formula & case & theory & remark & BE(C 1s) relative to E_vac of the surface prior to adsorption (single-line experimental calibration) [eV] \\
\hline
α-cristobalite SiO2(101) with 4.9 Q³ silanols/nm² & C atom (bonded to 3 C and Mg; one of 2 alike) of intact adsorbed Mg(EtCp)2, surface coverage 0.61 nm⁻² & r2SCAN ΔSCF on r2SCAN+rVV10 geometries & its lab check passed, but had no case like this & 288.84 \\